First-principles data

According to HSE06, the N–H complex (N$_{\mathrm{O}}$–H$_{\mathrm{i}}$) in Si$_{2}$N$_{2}$O (disilicon dinitride oxide) in Cmc2$_{1}$ (q = -1, S = 1/2, approximate Cs symmetry) (remark: this charge is never the stable one) has a total spin population on the H atoms of 0.09 electrons, a total spin population on the N atoms of 0.29 electrons, a total spin population on the O atoms of 0.09 electrons and a total spin population on the Si atoms of 0.53 electrons. At the PBEsol on HSE06 geometries level, the H–H complex (H$_{\mathrm{i}}$–H$_{\mathrm{i}}$) in hafnon (hafnium(IV) silicate) (defect charge -1, electron spin 1/2, point symmetry ~C2) (remark: this charge is never the stable one) shows a total spin population on the H atoms of 0.59 electrons, a total spin population on the Hf atoms of 0.03 electrons, a total spin population on the O atoms of 0.29 electrons and a total spin population on the Si atoms of 0.08 electrons. According to r²SCAN on HSE06 geometries, the Ti–H complex (Ti$_{\mathrm{Si}}$–H$_{\mathrm{i}}$) in beta-trisilicon tetranitride (q = -2, S = 1/2, approximate Cs symmetry) has a total spin population on the H atoms of 0.01 electrons, a total spin population on the N atoms of 0.12 electrons, a total spin population on the Si atoms of 0.06 electrons and a total spin population on the Ti atoms of 0.80 electrons. At the DD-PBE0 on HSE06 geometries level, the Pd–H complex (Pd$_{\mathrm{Si}}$–H$_{\mathrm{i}}$) in diamond cubic elemental silicon in Fd$\bar{3}$m (defect charge 0, electron spin 1/2, point symmetry ~C1) shows a total spin population on the H atoms of 0.02 electrons, a total spin population on the Pd atoms of 0.17 electrons and a total spin population on the Si atoms of 0.80 electrons.